With r²SCAN, we obtain for amorphous indium antimony oxide with In:Sb = 5:1 (remark: a learned potential made the glass; not checked against measurements) a share of linked metal-oxygen polyhedra that share a corner of 70 %, a share of linked metal-oxygen polyhedra that share an edge of 29 % and a share of linked metal-oxygen polyhedra that share a face of 1 %.
Calculations on amorphous InGaZnO4 with r²SCAN (remark: a learned potential made the glass) yield a share of linked metal-oxygen polyhedra that share a corner of 80 %, a share of linked metal-oxygen polyhedra that share an edge of 20 % and a share of linked metal-oxygen polyhedra that share a face of 0 %.